DFT results

crystal, space group, system, method, result
PbSn4ZnSe6, P2/m, -, LDA, density of states within about 0.4 eV of the Fermi level 0.111 states/eV per atom
YMn3Al3GaO12, "R-3, No. 148", magnetic ordering: UUD, HISS, largest spin moment on one atom 3.346 μB; energy relative to the parallel start -6.748 meV per Mn atom